Computed values

According to r2SCAN, the Ru_Ir–O_Ir pair (with O off-center) in iridium in Fm-3m, #225 (supercell, N_sites = 108) has a Ru-O distance (in the most stable configuration found) of 1.97 Å.